{"formula": "tetragonal tantalum monophosphide", "sg": "I4_1md", "case": "suspended 1.7 nm diameter [100]-oriented nanowire, 48 atoms/cell, cell formula Ta24P24", "xc": "PBEsol on rescaled r2SCAN geometries", "remark": "not checked against measurements", "formation energy per atom relative to the parent bulk crystal at 0 K [eV per atom]": 0.603, "(E − E_bulk)/A at 0 K (A the nominal surface area) [J m-2]": 2.64}
{"formula": "cubic tantalum mononitride", "sg": "Fm-3m", "case": "suspended 0.74 nm diameter [100]-oriented nanowire, 18 atoms/cell, cell formula Ta9N9", "xc": "r2SCAN", "remark": "not checked against measurements", "formation energy per atom relative to the parent bulk crystal at 0 K [eV per atom]": 0.579, "(E − E_bulk)/A at 0 K (A the nominal surface area) [J m-2]": 1.62}
{"formula": "orthorhombic iridium monosilicide", "sg": "Pnma", "case": "suspended 0.81 nm diameter [100]-oriented nanowire, 20 atoms/cell, cell formula Ir10Si10", "xc": "PBEsol on rescaled r2SCAN geometries", "remark": "not checked against measurements; partly reconstructed from the ideal cut", "formation energy per atom relative to the parent bulk crystal at 0 K [eV per atom]": 0.979, "(E − E_bulk)/A at 0 K (A the nominal surface area) [J m-2]": 2.25}
{"formula": "trigonal Pt2Al3", "sg": "P-3m1", "case": "suspended 0.81 nm diameter [0001]-oriented nanowire, 17 atoms/cell, cell formula Al10Pt7", "xc": "RPBE on rescaled r2SCAN geometries", "remark": "not checked against measurements", "formation energy per atom relative to the bulk compound at 0 K (chemical potential of excess atoms taken from platinum metal) [eV per atom]": 0.666, "E_excess/A_nominal at 0 K (surplus atoms vs. metallic Pt) [J m-2]": 1.33}
{"formula": "trigonal Cu2Al3", "sg": "P-3m1", "case": "free-standing (10-10) slab, 0.78 nm thick,, 7-layer slab, Al-terminated on both sides", "xc": "r2SCAN", "remark": "not checked against measurements", "formation energy per atom relative to the bulk compound at 0 K (chemical potential of excess atoms taken from aluminum metal) [eV per atom]": 0.335, "E_excess/A_nominal at 0 K (surplus atoms vs. metallic Al) [J m-2]": 1.45}
{"formula": "cubic nickel monoaluminide", "sg": "Pm-3m", "case": "free-standing (110) slab, 5.06 nm thick,, 25-layer slab", "xc": "RPBE on rescaled r2SCAN geometries", "remark": "not checked against measurements", "formation energy per atom relative to the parent bulk crystal at 0 K [eV per atom]": 0.043, "(E − E_bulk)/A at 0 K (A the nominal surface area) [J m-2]": 1.44}
{"formula": "trigonal tantalum heminitride", "sg": "P-3m1", "case": "free-standing (01-11) slab, 0.47 nm thick,, slab of 6 atomic layers cleaved to leave Ta 0.18 Å above the underlying N plane on each face", "xc": "RPBE on rescaled r2SCAN geometries", "remark": "not checked against measurements", "formation energy per atom relative to the parent bulk crystal at 0 K [eV per atom]": 0.608, "(E − E_bulk)/A at 0 K (A the nominal surface area) [J m-2]": 1.68}
{"formula": "cubic scandium trialuminide", "sg": "Pm-3m", "case": "suspended 2.03 nm diameter [110]-oriented nanowire, 110 atoms/cell, cell formula Al82Sc28", "xc": "PBEsol on rescaled r2SCAN geometries", "remark": "not checked against measurements", "formation energy per atom relative to the bulk compound at 0 K (chemical potential of excess atoms taken from scandium metal) [eV per atom]": 0.323, "E_excess/A_nominal at 0 K (surplus atoms vs. metallic Sc) [J m-2]": 1.55}
{"formula": "hexagonal rhenium", "sg": "P6_3/mmc", "case": "suspended 0.48 nm diameter [10-10]-oriented nanowire, 6 atoms per unit cell", "xc": "r2SCAN", "remark": "not checked against measurements; magnetic here, unlike the bulk, perhaps spuriously", "formation energy per atom relative to the parent bulk crystal at 0 K [eV per atom]": 2.660, "(E − E_bulk)/A at 0 K (A the nominal surface area) [J m-2]": 3.51}
{"formula": "orthorhombic hafnium disilicide", "sg": "Cmcm", "case": "suspended 0.82 nm diameter [100]-oriented nanowire, 12 atoms/cell, cell formula Hf4Si8", "xc": "RPBE on rescaled r2SCAN geometries", "remark": "not checked against measurements; partly reconstructed from the ideal cut", "formation energy per atom relative to the parent bulk crystal at 0 K [eV per atom]": 0.877, "(E − E_bulk)/A at 0 K (A the nominal surface area) [J m-2]": 1.75}
{"formula": "cubic triniobium aluminide", "sg": "Pm-3n", "case": "free-standing (100) slab, 1.5 nm thick,, 11 atomic planes, Al/Nb termination top and bottom", "xc": "r2SCAN", "remark": "not checked against measurements; magnetic here, unlike the bulk, perhaps spuriously", "formation energy per atom relative to the bulk compound at 0 K (chemical potential of excess atoms taken from aluminum metal) [eV per atom]": 0.288, "E_excess/A_nominal at 0 K (surplus atoms vs. metallic Al) [J m-2]": 1.96}
{"formula": "cubic ScAl", "sg": "Pm-3m", "case": "free-standing (110) slab, 0.72 nm thick,, 3-layer slab", "xc": "r2SCAN", "remark": "not checked against measurements", "formation energy per atom relative to the parent bulk crystal at 0 K [eV per atom]": 0.484, "(E − E_bulk)/A at 0 K (A the nominal surface area) [J m-2]": 1.45}